Simulation summary

compound	functional	remark	result
cyclo[CH(O)CHCHCHCHCH]_ad + O_ad → cyclo[CCHCHCH(O)CHCH]_ad + OH_ad on the (100) surface of Ir	harmonic transition-state theory on rev-vdW-DF2	this method missed its lab check on barriers; the barrier may be too low, as DFT didn't follow the whole path; a lower minimum lies just before the saddle	log10 k<sub>fwd</sub> (s⁻¹ per site, unit coverages) at 200 °C 0.7; log10 k<sub>fwd</sub> (s⁻¹ per site, unit coverages) at 300 °C 2.8; log10 k<sub>fwd</sub> (s⁻¹ per site, unit coverages) at 400 °C 4.3
MeCp* + O* → cyclo[C(CH<sub>2</sub>)CHCHCHCH]* + OH* over Rh(100)	harmonic transition-state theory on optB88-vdW//rev-vdW-DF2	the same calculation in rev-vdW-DF2 missed its lab check on barriers	log10 k<sub>fwd</sub> (s⁻¹ per site, unit coverages) at 200 °C 4.5; log10 k<sub>fwd</sub> (s⁻¹ per site, unit coverages) at 300 °C 5.8; log10 k<sub>fwd</sub> (s⁻¹ per site, unit coverages) at 400 °C 6.7; lg(k<sub>rev</sub>/s⁻¹) at 300 °C, site-normalised, unit coverages 3.6